Simulation summary

Task: estimate the HSE06 result for TaW2MoP4 (P3m1).
Answer: E_form -0.67 eV/atom

Task: estimate the r2SCAN result for Sc3HfZn4 (P4/mmm).
Answer: a 3.306 Å, c-axis length 13.35 Å, crystallographic density D_x 6.545 g cm⁻³ and mean nearest-neighbour (NN) spacing 2.865 Å

Q: What does SevenNet-0 (machine-learned potential) give for CaY2AlO (P4/mmm)?
A: The VRH shear modulus G is 37.38 GPa, the VRH-averaged elastic modulus E is 97.59 GPa, the C11 is 143.4 GPa, the C12 is 69.45 GPa, the C13 is 47.49 GPa and the C33 is 139.2 GPa.

Task: estimate the PBEsol result for Au2CuVTe4 (P-42m).
Answer: VRH shear modulus G 16.26 GPa, VRH-averaged elastic modulus E 41.54 GPa, C11 54.55 GPa, C12 19.51 GPa, C13 19.85 GPa and C33 52.65 GPa